ordered W0.625Mo0.375 [Pm, #6] by EAM (force field) → frequency of the lowest Γ-point optical mode (negative values denote imaginary frequencies) 116.5 cm^-1